BiSbTe3 in R-3m, sheet, 1 layer by r²SCAN+D3(BJ) (remark: doubtful) -> valence band maximum below the vacuum level 5.28 eV
ordered Mg₀.₄Zn₀.₆S₀.₆Se₀.₄(112̄0) surface in R3m, film thickness 3.9 Å by GGA-PBEsol -> valence band maximum below the vacuum level 6.28 eV
GaYSc₆N₈ in P1̄ by LAK (remark: doubtful: it includes the strain energy of another functional's geometry) -> formation energy from the elements -1.77 eV per atom
rh-indium oxide(0001) surface, film thickness 7.3 Å by r²SCAN -> specific surface energy 1.29 J/m^2